According to HSE06, Ni2PdCuIn2 [P-6m2, hexagonal] has a calculated band gap of 0.00 eV.